Simulation summary

Formula; Symmetry; Case; Method; Remark; Result
amorphous InGaZnO4; -; "O atom (bonded to 2 In, 1 Ga and 1 Zn; 3.86 Å from the defect) at interstitial H (charge -1; as H on metal; nearest metals Zn at 1.6 Å, Zn at 1.7 Å, Ga at 2.5 Å, Ga at 2.8 Å and In at 3.5 Å)"; LAK on r²SCAN geometries; "such values missed their lab check; a learned potential made the glass; usually not the lowest form at this charge; includes a lasting rearrangement of the glass"; quadrupole coupling C_Q of ¹⁷O 1.44 MHz
α-cristobalite SiO2(101) slab with 4.9 single Si–OH groups per square nanometer of surface; -; reaction O-H* + TiF4 → O-TiF3* + HF (first ligand exchange), 1.63 nm² cell; RPBE//r²SCAN+rVV10; r2SCAN+rVV10 missed its lab check on barriers; "activation barrier (from the adsorbed state) 0.91 eV; transition-state energy (relative to the separated reactants) 0.89 eV; reverse barrier (from the adsorbed products) 0.62 eV; overall barrier (largest rise from any state to a later one, desorption included) 0.91 eV"
MoF6* + Si* → MoF5* + SiF* on Si-terminated Mo5Si3(110); -; -; RPBE//rev-vdW-DF2; this method puts whole depositions too far uphill; reaction energy (each species adsorbed separately) -1.30 eV
the reaction Mo(CO)6* + O* → Mo(CO)5* + CO2* on Mo(111); -; -; RPBE//rev-vdW-DF2; a lower minimum lies just before the saddle; activation barrier from the separately adsorbed reactants 1.26 eV
gas-phase silylation Cu(acac)2 + SiH4 → Cu(SiH3)(acac) + Hacac; -; Hacac: acetylacetone (enol), acac: acetylacetonate; ωB97X-D3(BJ); -; "activation entropy at 298 K and 1 bar (from separated reactants, doublet path) -121.3 J/(mol K); zero-point contribution to the activation enthalpy (from separated reactants, doublet path) -3.7 kJ/mol"
3C-CSi; F-43m; point defect Na_C; G0W0@r²SCAN + r²SCAN relaxation energies; "an unsure finite-size correction; not converged with the cell's size; not checked against measurements"; transition level above valence band (+3/+2) 1.03 eV
rock salt AlN with Cr on 41.7% of the cation sites; -; stress-free, one quasi-random Al28Cr20N48 cell; r²SCAN+rVV10; "not checked against measurements; an electronic state is unsure"; lattice constant a 4.098 Å
bixbyite In2O3; Ia-3; Ge on In's site next to N on O's site, charge +3, spin 1/2, on the In site with 6 O at a mean 2.19 Å, about C1 symmetry, nucleus: In with 5 O at 2.12 to 2.15 Å, 2.88 Å from the atom with the most spin; HSE06; -; "quadrupole coupling eQVzz/h of ¹¹⁵In 239 MHz; field-gradient asymmetry η 0.37; net spin on the atom (in its Voronoi cell) 0.002 electrons; net s spin on the atom (in its PAW sphere) -0.001 electrons; net d spin on the atom (in its PAW sphere) 0.001 electrons"